DFT results

Calculations on Sc5Pt8Al3 (Pm-3m) with DFT-PBE yield a bulk modulus K of 147 GPa. With DFT (r2SCAN), we obtain for GdCoB2 (Pnma) a bulk modulus K of 146 GPa. Calculations on CsYO2 (P63/mmc) with r²SCAN+rVV10 yield a bulk modulus K of 90 GPa. With DFT-PBE, we obtain for orthorhombic TbVB4 (Cmmm) a bulk modulus K of 208 GPa. Calculations on PbEu2SnTe4 (P4/mmm) with DFT (r2SCAN) yield a bulk modulus K of 40 GPa. Calculations on monoclinic Tl3AgTe2 (P21/m) with r²SCAN+rVV10 yield a bulk modulus K of 29 GPa. With r²SCAN+rVV10, we obtain for monoclinic Tl2MgSc4S8 (P2/m) a bulk modulus K of 62 GPa. Calculations on rhombohedral sodium hexafluorobismuthate (NaBiF6) (R-3) with r²SCAN+rVV10 yield a bulk modulus K of 19 GPa. With DFT (r2SCAN), we obtain for spinel Y2CdSe4 a bulk modulus K of 57 GPa. Calculations on monoclinic BeB6 (C2/m) with DFT-PBE yield a bulk modulus K of 215 GPa. Calculations on hexagonal BaMo3S3 (P63/m) with DFT (r2SCAN) yield a bulk modulus K of 66 GPa. Calculations on hexagonal Eu4Be3Si5 (P-6m2) with DFT (r2SCAN) yield a bulk modulus K of 68 GPa. With DFT-PBE, we obtain for hexagonal lanthanum oxysulfide (P-3m1) a bulk modulus K of 98 GPa. With r²SCAN+rVV10, we obtain for tetragonal PaSbTe (P4/nmm) (NSP calculation) a bulk modulus K of 81 GPa. Calculations on KInGeTe4 (I-4) with r²SCAN+rVV10 yield a bulk modulus K of 15 GPa. With DFT (r2SCAN), we obtain for orthorhombic Y6Se11 (C222) a bulk modulus K of 77 GPa.